Calculated properties

Formula & Space group & Case & Functional & Remark & Result \\
\hline
TaK3SeTe3 & #160 & Nb_Ta defect, substitution level 1/4 & M11 & - & calculated maximum bandgap in the neighbourhood of the Fermi energy 6.378 eV; calculated gap between the highest occupied and lowest unoccupied levels 6.378 eV \\
PbK2SeTe & #11 & - & LDA & - & CBM effective mass 0.36 mₑ \\
Sc4Rh5In & P4/mmm & - & HSE12 & - & calculated energy band gap 0.0 eV \\
CoSn4 & I41/acd & - & LDA & doubtful: it includes the strain energy of another functional's geometry & formation energy per atom 0.0 eV atom⁻¹ \\